Task: estimate the r²SCAN+rVV10 with HSE06 band edges result for I41/amd TiO2(112) on Cmc21 Bi2GeO5(100) (remark: this method missed its lab check).
Answer: CBO (TiO2 − Bi2GeO5) 0.33 eV

Task: estimate the r²SCAN+rVV10 with HSE06 band edges result for the lead sulfide (111) [Fm-3m]/nickel titanate (0001) [R-3] interface (remark: this method missed its lab check).
Answer: CBO (PbS − NiTiO3) -1.13 eV

Q: What does r²SCAN+rVV10 with HSE06 band edges give for the calcium peroxide (001) [I4/mmm]/magnesium carbonate (10-14) [R-3c] interface (remark: this method missed its lab check)?
A: The CBO (CaO2 − MgCO3) is -0.44 eV.

Task: estimate the r²SCAN+rVV10 with HSE06 band edges result for P63mc ZnS(0001)A [4H polytype] on R-3m GeSb2Te4(0001) (remark: this method missed its lab check).
Answer: CBO (ZnS − GeSb2Te4) 1.38 eV

Q: What does r²SCAN+rVV10 with HSE06 band edges give for the bismuth oxyselenide (103) [I4/mmm]/copper(I) bromide (110) [F-43m] interface?
A: The CBO (Bi2O2Se − CuBr) is -1.89 eV.

Task: estimate the r²SCAN+rVV10 with HSE06 band edges result for the tantalum pentoxide (100) [C2/c]/lead telluride (111) [Fm-3m] interface (remark: this method missed its lab check).
Answer: CBO (Ta2O5 − PbTe) 0.28 eV

Q: What does r²SCAN+rVV10 with HSE06 band edges give for the boron phosphide (110) [F-43m]/CaMg2Bi2 (0001) [P-3m1] interface (remark: this method missed its lab check)?
A: The CBO (BP − CaMg2Bi2) is 0.10 eV.

Q: What does r²SCAN+rVV10 with HSE06 band edges give for the GST124 (0001) [R-3m]/cadmium cyanamide (01-12) [R-3m] interface (remark: this method missed its lab check)?
A: The CBO (GeSb2Te4 − CdCN2) is -2.47 eV.

Q: What does r²SCAN+rVV10 with HSE06 band edges give for the GST124 (0001) [R-3m]/boron nitride (110) [F-43m] interface (remark: this method missed its lab check)?
A: The CBO (GeSb2Te4 − BN) is -2.31 eV.

Q: What does r²SCAN+rVV10 with HSE06 band edges give for the magnesium antimonide (10-11) [P-3m1]/bismuth trifluoride (101) [Pnma] interface (remark: this method missed its lab check)?
A: The CBO (Mg3Sb2 − BiF3) is 0.44 eV.

Q: What does r²SCAN+rVV10 with HSE06 band edges give for the aluminum carbide (0001) [R-3m]/bismuth oxytelluride (112) [I4/mmm] interface?
A: The CBO (Al4C3 − Bi2O2Te) is 1.67 eV.

Q: What does r²SCAN+rVV10 with HSE06 band edges give for the TaRuSb (110) [F-43m]/Ba2BiSbO6 (10-14) [R-3] interface (remark: this method missed its lab check)?
A: The CBO (TaRuSb − Ba2BiSbO6) is 0.12 eV.